## hexagonal Na₂Be₂SbAs (P6̄m2), 1 + 1 superlattice
PET-MAD-S 1.6 (machine-learned potential) results
shear modulus (Hill average): 29.19 GPa
Young's modulus (Hill average): 69.81 GPa
highest zone-centre vibration of the computed cell: 604.6 cm⁻¹
Poisson's ratio (Hill average): 0.196
longitudinal speed of sound in a polycrystal: 4.732 km/s
transverse speed of sound in a polycrystal: 2.911 km/s

## triclinic CsSiSe₃ (P1̄)
PET-MAD-S 1.6+D3(BJ) (machine-learned potential) results
shear modulus (Hill average): 7.84 GPa
Young's modulus (Hill average): 20.21 GPa
Poisson's ratio (Hill average): 0.289
longitudinal speed of sound in a polycrystal: 2.524 km/s
transverse speed of sound in a polycrystal: 1.374 km/s
elastic Debye temperature: 144.0 K

## Rh2CuAl3 (P3m1)
PET-MAD-S 1.6 (machine-learned potential) results
shear modulus (Hill average): 69.38 GPa
Young's modulus (Hill average): 177.6 GPa
elastic constant C11: 213.8 GPa
elastic constant C12: 77.41 GPa
elastic constant C13: 88.34 GPa
elastic constant C33: 291.3 GPa

## In3Ga (Pm-3m)
PET-OMAD-S (machine-learned potential) results
shear modulus (Hill average): 6.49 GPa
Young's modulus (Hill average): 18.61 GPa
elastic constant C11: 49.34 GPa
elastic constant C12: 44.82 GPa
elastic constant C44: 12.70 GPa
Poisson's ratio (Hill average): 0.433

## triclinic Ba₃As₂P₄N₈O₆ (P1̄)
DFT (PBEsol) results
shear modulus (Hill average): 46.54 GPa
Young's modulus (Hill average): 117.3 GPa
highest zone-centre vibration of the computed cell: 1152 cm⁻¹
energy of mixing from Ba3P6N8O6 and Ba3As6N8O6 in the P-3 structure: -1.074 meV/atom
Poisson's ratio (Hill average): 0.260
longitudinal speed of sound in a polycrystal: 5.490 km/s

## W2GeSi (Fm-3m)
MACE-MPA-0 (machine-learned potential) results
shear modulus (Hill average): 45.15 GPa
Young's modulus (Hill average): 127.6 GPa
elastic constant C11: 300.5 GPa
elastic constant C12: 216.2 GPa
elastic constant C44: 47.28 GPa
Poisson's ratio (Hill average): 0.413

## monoclinic ordered MnS₀.₇₅Te₀.₂₅ (Cm)
PET-OMat-S (machine-learned potential) results
remark: not the ground state
shear modulus (Hill average): 12.99 GPa
Young's modulus (Hill average): 35.07 GPa
Poisson's ratio (Hill average): 0.349
longitudinal speed of sound in a polycrystal: 3.859 km/s
transverse speed of sound in a polycrystal: 1.857 km/s
elastic Debye temperature: 214.2 K

## trigonal HfMn₂Pt₉ (P3̄m1)
PET-OMat-S (machine-learned potential) results
shear modulus (Hill average): 74.94 GPa
Young's modulus (Hill average): 200.5 GPa
elastic constant C11: 321.2 GPa
elastic constant C12: 155.8 GPa
elastic constant C13: 140.5 GPa
elastic constant C33: 337.7 GPa

## ZrSi3C4 (Amm2)
GFN1-xTB (tight binding) results
shear modulus (Hill average): 69.46 GPa
Young's modulus (Hill average): 183.8 GPa
Poisson's ratio (Hill average): 0.323
longitudinal speed of sound in a polycrystal: 8.452 km/s
transverse speed of sound in a polycrystal: 4.319 km/s

## AlNiF6 (R-3)
PET-OMat-S (machine-learned potential) results
remark: doubtful: the cell is unstable against strain in DFT
shear modulus (Hill average): 53.37 GPa
Young's modulus (Hill average): 118.3 GPa
elastic constant C11: 104.1 GPa
elastic constant C12: -12.31 GPa
elastic constant C13: 40.55 GPa
elastic constant C33: 149.3 GPa

## orthorhombic SrPbSb₂O₄Cl₂ (Amm2)
MACE-MPA-0+D3(BJ) (machine-learned potential) results
shear modulus (Hill average): 25.90 GPa
Young's modulus (Hill average): 66.85 GPa
Poisson's ratio (Hill average): 0.291
longitudinal speed of sound in a polycrystal: 3.850 km/s
transverse speed of sound in a polycrystal: 2.091 km/s
elastic Debye temperature: 260.9 K

## RbNaCdSe2 (I-4m2)
SevenNet-0+D3(BJ) (machine-learned potential) results
shear modulus (Hill average): 9.58 GPa
Young's modulus (Hill average): 25.21 GPa
elastic constant C11: 46.20 GPa
elastic constant C12: 15.19 GPa
elastic constant C13: 12.89 GPa
elastic constant C33: 34.12 GPa

## Hf2NbCN2 (Imm2)
SevenNet-l3i5 (machine-learned potential) results
shear modulus (Hill average): 125.4 GPa
Young's modulus (Hill average): 324.4 GPa
Poisson's ratio (Hill average): 0.294
longitudinal speed of sound in a polycrystal: 6.077 km/s
transverse speed of sound in a polycrystal: 3.284 km/s
elastic Debye temperature: 481.1 K

## Zr5Nb3 (P4/mmm)
PET-OMAD-S (machine-learned potential) results
shear modulus (Hill average): 10.10 GPa
Young's modulus (Hill average): 29.20 GPa
elastic constant C11: 107.9 GPa
elastic constant C12: 97.51 GPa
elastic constant C13: 81.60 GPa
elastic constant C33: 92.04 GPa

## ScInS2 (R3m)
DFT (PBEsol) results
shear modulus (Hill average): 29.73 GPa
Young's modulus (Hill average): 75.19 GPa
elastic constant C11: 93.02 GPa
elastic constant C12: 29.11 GPa
elastic constant C13: 29.54 GPa
elastic constant C33: 119.2 GPa

## orthorhombic In₆NPSb₄ (Pmm2)
PET-OMat-S (machine-learned potential) results
shear modulus (Hill average): 21.88 GPa
Young's modulus (Hill average): 56.35 GPa
Poisson's ratio (Hill average): 0.288
longitudinal speed of sound in a polycrystal: 3.642 km/s
transverse speed of sound in a polycrystal: 1.989 km/s
elastic Debye temperature: 211.2 K

## MoRh2Zn (P4/mmm)
PET-MAD-S 1.6 (machine-learned potential) results
shear modulus (Hill average): 97.03 GPa
Young's modulus (Hill average): 251.6 GPa
elastic constant C11: 342.8 GPa
elastic constant C12: 123.3 GPa
elastic constant C13: 165.3 GPa
elastic constant C33: 264.6 GPa

## monoclinic Ca₂Bi₂O₇ (C2/m)
PET-OMat-S (machine-learned potential) results
shear modulus (Hill average): 22.21 GPa
Young's modulus (Hill average): 60.03 GPa
Poisson's ratio (Hill average): 0.352
longitudinal speed of sound in a polycrystal: 4.389 km/s
transverse speed of sound in a polycrystal: 2.099 km/s
elastic Debye temperature: 266.8 K

## monoclinic AuGaS₂ (Cc)
PET-OMAD-S (machine-learned potential) results
shear modulus (Hill average): 18.02 GPa
Young's modulus (Hill average): 45.57 GPa
Poisson's ratio (Hill average): 0.264
longitudinal speed of sound in a polycrystal: 2.928 km/s
transverse speed of sound in a polycrystal: 1.657 km/s
elastic Debye temperature: 199.1 K

## monoclinic Sn₃Ge₃Se₄Te₂ (Cm)
DFT (PBEsol) results
shear modulus (Hill average): 24.79 GPa
Young's modulus (Hill average): 61.80 GPa
Poisson's ratio (Hill average): 0.246
longitudinal speed of sound in a polycrystal: 3.458 km/s
transverse speed of sound in a polycrystal: 2.006 km/s
elastic Debye temperature: 224.6 K

## tetragonal V₅Mo₂ (I4/mmm)
PET-OMAD-S (machine-learned potential) results
shear modulus (Hill average): 25.57 GPa
Young's modulus (Hill average): 73.42 GPa
elastic constant C11: 285.7 GPa
elastic constant C12: 142.6 GPa
elastic constant C13: 144.8 GPa
elastic constant C33: 281.2 GPa

## monoclinic GaTaO₄ (C2/m)
DFT (PBEsol) results
shear modulus (Hill average): 66.48 GPa
Young's modulus (Hill average): 178.5 GPa
highest zone-centre vibration of the computed cell: 921.6 cm⁻¹
Poisson's ratio (Hill average): 0.342
longitudinal speed of sound in a polycrystal: 6.299 km/s
transverse speed of sound in a polycrystal: 3.084 km/s

## monoclinic Sr₂Cu₂HfSe₅ (C2/m)
PET-MAD-S 1.6 (machine-learned potential) results
shear modulus (Hill average): 25.46 GPa
Young's modulus (Hill average): 65.43 GPa
Poisson's ratio (Hill average): 0.285
longitudinal speed of sound in a polycrystal: 3.698 km/s
transverse speed of sound in a polycrystal: 2.028 km/s
elastic Debye temperature: 235.0 K

## InAlGa2AsSb3 (Pm)
DFT (PBEsol) results
shear modulus (Hill average): 27.17 GPa
Young's modulus (Hill average): 69.44 GPa
highest zone-centre vibration of the computed cell: 318.2 cm⁻¹
energy of mixing from InAl3AsSb3 and InGa3AsSb3 in the Pm structure: 1.647 meV/atom
Poisson's ratio (Hill average): 0.278
Vickers hardness (empirical estimate): 4.103 GPa